Computed values

We ran r2SCAN meta-GGA on a Cr dopant on an Al site in B3 AlP (q = +1, 2 unpaired spins) and found that its Cr off-centering distance d_off is 0.00 Å.